Simulation summary

DFT-HSE06 gives Rb2SnSb2 [Ibam] a calculated electronic band gap of 1.23 eV.

DFT-HSE06 gives Be2SSe [I-42d] (-3% biaxial strain in the (100) plane) a calculated Eg^dir of 3.362 eV, a direction-averaged hole mass mh (harmonic mean) of 0.400 mₑ, an energy relative to the unstrained structure of 15.68 meV/atom and a mean in-plane stress σ∥ (positive = tensile) of -5.543 GPa.

DFT-r2SCAN gives trüstedtite (Ni3Se4) an average DOS within approximately ±0.4 eV of the Fermi level of 0.604 states/eV per atom, a modulus of rigidity (Hill average) of 38.05 GPa, a Young's modulus (Voigt–Reuss–Hill average) of 101.8 GPa, a C11 of 154.7 GPa, a C12 of 80.09 GPa and a C44 of 38.54 GPa.

PBEsol+SOC predicts that VCdBr4 [C2/m] (spins parallel) has a magnetic moment per atom of 0.50 μ_B/atom.

PET-OMAD-S (machine-learned potential) predicts that V2MoGe2 [P4/mbm] (remark: without LO-TO splitting) has a maximum zone-center phonon frequency (no LO-TO splitting) of 322 cm-1.

LAK gives epsilon-Co3N (spins ferromagnetic) an average DOS within approximately ±0.2 eV of the Fermi level of 0.859 states/eV per atom, an electron spin polarization in an energy window around EF of -23.03 % and a largest on-site spin moment of 1.917 Bohr magnetons.

DFT-HSE06 predicts that Lu3RuGa2Zn3 [P-62m] has a lowest q = 0 optical phonon frequency ν_opt (minus sign if imaginary) of 47.01 cm-1.

DFT-PBEsol gives ordered Pb3Si0.5Ge0.5O [P4/mmm] (on the lattice of Ca6SiGeO2) a bulk elastic modulus of 124 GPa.

DFT-r2SCAN gives MgAl2O4 [R3m] (-2.4% uniaxial strain along [11-20]) a calculated Eg^dir of 5.624 eV.

DFT-PBEsol gives LaTi7O12 [Im-3] a crystallographic density Dx of 5.165 g/cm^3, a ⟨dNN⟩ of 2.032 Å, a lattice constant a of 7.538 Å and a mean first-shell distance at the Ti site of 2.002 Å.

DFT-HSE06 gives Ga7P3As4 [R3m] a calculated Eg^dir of 1.720 eV.

r2SCAN+SOC predicts that BaRu2SiP [I4mm] has an average volume per atom of 20.2 Å³/atom.